reaction Ru(CH2CHCH2)(cod)* → Ru(cod)* + CH2CHCH2* on Ru(0001), cod: 1,5-cyclooctadiene; rev-vdW-DF2 (remark: this method missed its lab check; the saddle has no imaginary mode on a rigid slab); activation barrier relative to the adsorbed reactant 0.23 eV
the reaction Al(acac)* → Al* + acac* on Al/Co-terminated CoAl(110), acac: acetylacetonate; optB88-vdW//rev-vdW-DF2 (remark: the same calculation in rev-vdW-DF2 missed its lab check); activation barrier relative to the adsorbed reactant 1.78 eV
C$_{2}$H$_{4}$(ads) → CH$_{2}$CH(ads) + H(ads) on Ni-terminated δ-Ni$_{2}$Si(100) (axes b < a < c); rev-vdW-DF2 (remark: this method missed its lab check); activation barrier relative to the adsorbed reactant 0.93 eV; transition-state energy relative to the gas-phase reactant -0.43 eV
SiClF(ads) → SiCl(ads) + F(ads) on hexagonal MoSi$_{2}$(10$\bar{1}$1) (Si termination); RPBE//rev-vdW-DF2; activation barrier relative to the adsorbed reactant 0.39 eV
reaction Ir(cyclo[CH2CHCHCHCHCH])(EtCp)* → Ir(EtCp)* + cyclo[CH2CHCHCHCHCH]* on Ir(211); optB88-vdW//rev-vdW-DF2 (remark: the same calculation in rev-vdW-DF2 missed its lab check; close to its periodic image, so may depend on the cell's size; an earlier saddle may be higher); activation barrier relative to the adsorbed reactant 0.07 eV
CHC(O)O(a) → CO$_{2}$(a) + CH(a) on the copper (111) surface; r²SCAN+rVV10//rev-vdW-DF2 (remark: the same calculation in rev-vdW-DF2 missed its lab check); activation barrier relative to the adsorbed reactant 0.87 eV
surface reaction MoOBr$_{2}$(ads) → MoBr$_{2}$(ads) + O(ads) on the Mo/N-terminated (001) plane of β-Mo$_{2}$N; r²SCAN+rVV10//rev-vdW-DF2 (remark: the same calculation in rev-vdW-DF2 missed its lab check); activation barrier relative to the adsorbed reactant 0.81 eV
the reaction AlH3(N(CH3)3)* → AlH3* + N(CH3)3* on Al/Ni-terminated NiAl(110) precovered with 1.2 acac per nm², 1.64 nm² cell, acac: acetylacetonate; r²SCAN+rVV10//rev-vdW-DF2 (remark: the same calculation in rev-vdW-DF2 missed its lab check on clean surfaces' barriers; only an estimate, as no saddle converged); activation barrier relative to the adsorbed reactant 0.77 eV; transition-state energy relative to the gas-phase reactant -1.44 eV
surface reaction CH$_{3}$CH(ads) → CH$_{3}$C(ads) + H(ads) on C49-TiSi$_{2}$(021) with Si termination (lattice parameters a < c < b); rev-vdW-DF2 (remark: this method missed its lab check); activation barrier relative to the adsorbed reactant 0.66 eV
the reaction AlCl3I* → AlCl3* + I* on Al-terminated γ-TiAl(110); r²SCAN+rVV10//rev-vdW-DF2 (remark: the same calculation in rev-vdW-DF2 missed its lab check; the slab's lower magnetic state isn't used); activation barrier relative to the adsorbed reactant 0.75 eV
reaction Si$_{3}$H$_{8}$* → SiH$_{3}$SiH$_{2}$* + SiH$_{3}$* on Ru/Si-terminated CsCl-type RuSi(110); r²SCAN+rVV10//rev-vdW-DF2 (remark: the same calculation in rev-vdW-DF2 missed its lab check; an adsorbate has partly split; the barrier may be too low, as DFT didn't follow the whole path; it probably has a faster way to split); activation barrier relative to the adsorbed reactant 1.36 eV
the reaction Ir(CH2CHCH2)2* → Ir(CH2CHCH2)(CH2CHCH)* + H* on Al/Ir-terminated IrAl(110); r²SCAN+rVV10//rev-vdW-DF2 (remark: the same calculation in rev-vdW-DF2 missed its lab check; a bond is so stretched that an adsorbate may be little more than its pieces); activation barrier relative to the adsorbed reactant 0.04 eV
bond scission of adsorbed CH$_{3}$N(CH$_{2}$)CH$_{3}$ that gives CH$_{3}$N(CH)CH$_{3}$* and H* on rhodium (111); RPBE//rev-vdW-DF2; activation barrier relative to the adsorbed reactant 0.52 eV
bond scission of adsorbed CH$_{2}$CHC(O)CHCCHC that gives CHCHC(O)CHCCHC* and H* on nickel (111); optB88-vdW//rev-vdW-DF2 (remark: the same calculation in rev-vdW-DF2 missed its lab check); activation barrier relative to the adsorbed reactant 0.98 eV
the reaction dmap* → CH3N(CH3)CH2CH(CH2)O* + H* on Al-terminated θ-CuAl2(001), dmap: 1-dimethylamino-2-propoxide; RPBE//rev-vdW-DF2; activation barrier relative to the adsorbed reactant 1.72 eV
dissociation of adsorbed SiH into adsorbed H and Si on the Co/Si-terminated CoSi(100) surface; RPBE//rev-vdW-DF2; activation barrier relative to the adsorbed reactant 0.02 eV